Calculated properties

Al2Ga2N2PAs (Amm2, orthorhombic), 50% unlike-species pairs, Amm2 ordering / WC (remark: doubtful: it includes the strain energy of another functional's geometry) / energy relative to the Cm order: 2.138 meV/atom
PbNb6O16 (Amm2, orthorhombic) / HSE / calculated band gap: 3.1 eV